Computed values

| Crystal | Case | Theory | Remark | ⁶⁷Zn quadrupole coupling C_Q (eQV_zz/h) [MHz] |
|---|---|---|---|---|
| low-density non-crystalline InGaZnO₄ (mass density 4.75 g/cm³) | Zn atom (bonded to 4 O; 2.51 Å from the defect) at interstitial H (charge +1; as a hydroxyl; nearest metals Ga at 2.4 Å, Zn at 2.5 Å, Zn at 2.7 Å, Zn at 2.7 Å and Zn at 3.2 Å) | LAK on r2SCAN geometries | such values missed their lab check; a learned potential made the glass | 24.8 |
| amorphous In-Ga-Zn-O (In:Ga:Zn = 2:2:1) | Zn atom (bonded to 5 O at 1.97 to 2.30 Å), sample 4, generated by quenching, no defect introduced | HSE06 on r2SCAN geometries | such values missed their lab check; a learned potential made the glass | 18.3 |